{"compound": "breakdown of SiH(CH3)3 already adsorbed on tungsten (110) into SiH(CH3)2* and CH3*", "method": "harmonic transition-state theory on RPBE//rev-vdW-DF2", "remark": "the path may rise further; it probably has a faster way to split; only an estimate, as no saddle converged; a reactant or product has no intact minimum", "common logarithm of the rate constant of the back reaction in s⁻¹ per site, at 300 °C and unit coverages": 5.2}
{"compound": "the reaction CH2NH* → CHNH* + H* on Ru(0001)", "method": "r²SCAN+rVV10//rev-vdW-DF2", "remark": "not checked against measurements", "surface reaction energy ΔE, each adsorbate in its own cell [eV]": -0.57}
{"compound": "gaseous SiCpH2", "system": "name: (cyclopentadienyl)dihydridosilicon", "method": "ωB97M-V//ωB97X-D3(BJ)", "remark": "not checked against measurements", "ionisation energy (vertical) [eV]": 7.54, "AIE [eV]": 5.99, "vertical first electron affinity [eV]": 0.94, "adiabatic electron affinity (AEA) for forming the rearranged anion [eV]": 1.68, "VDE (rearranged anion) [eV]": 2.39}
{"compound": "gaseous (dimethylamino)silane (SiH3(NMe2))", "system": "N atom (bonded to 2 C and Si), isolated molecule", "method": "RPBE ΔSCF on r²SCAN+rVV10 geometries", "N 1s XPS binding energy on the vacuum scale with single-line experimental calibration [eV]": 404.31, "E_B(N 1s) − E_B(N 1s of N bonded to 3 H in gas-phase NH3) [eV]": -1.21}
{"compound": "diamond cubic Si", "system": "Sc interstitial (Sc_i), charge +1, spin 1, about C3v symmetry, nucleus: Si with 4 Si at 2.35 to 2.48 Å and 1 Sc at 2.77 Å, 2.77 Å from the atom with the most spin, mean of 3 alike", "method": "HSE06 hybrid DFT", "remark": "the ground state is unsure; the isotropic part lacks core polarization", "isotropic HFCC of ²⁹Si [MHz]": 4.05, "²⁹Si anisotropic HFCC A_aniso (A∥ = A_iso + 2A_aniso) [MHz]": -1.67}
{"compound": "gas-phase dissociative electron attachment e⁻ + ReO(NMe2) → ReO + NMe2⁻", "method": "B2GP-PLYP-D3(BJ)//ωB97X-D3(BJ)", "remark": "not checked against measurements; a ground state's spin is unsure; lacks the spin-orbit correction", "thermochemical threshold E_th(0 K) [eV]": 3.65}
{"compound": "ferroelectric Pca2_1 Hf0.5Zr0.5O2(001) film sandwiched between W(110) electrodes under short-circuit conditions", "system": "8 cation planes thick, ordered alloy, bcc W strained to fit the film, abrupt single-domain model, polarization counted from cubic fluorite, with Y in place of all the outermost cations and 1/2 O removed for each outermost cation at its top interface, polarized toward the top interface, at the interface that the polarization points away from", "method": "r²SCAN+rVV10", "remark": "not checked against measurements", "number of contacts per unit area between film Hf and electrode W atoms [per nm²]": 15.1, "length of the shortest contact between hafnium in the film and tungsten in the electrode [Å]": 2.92, "mean interfacial bond length between film Hf and electrode W [Å]": 3.50}
{"compound": "tungsten on the nitrogen site in freestanding monolayer h-BN", "method": "r²SCAN+rVV10+SOC", "remark": "such values missed their lab check", "transition level ε(+/0) measured from the VBM [eV]": 0.29, "absolute (+1/0) transition level (vacuum level = 0) [eV]": -5.75, "acceptor ionization energy (0/−) [eV]": 3.50, "absolute (0/-1) transition level (vacuum level = 0) [eV]": -2.55}